crystal & space group & method & remark & result \\
\hline
YInN2 & R-3m & PET-MAD-S 1.6 (machine-learned potential) & - & formation energy from the elements -1.0 eV per atom \\
SnGe2N4 & R3m & GLLB-SC & doubtful & hole effective mass (harmonic mean over directions) 1.288 m0 \\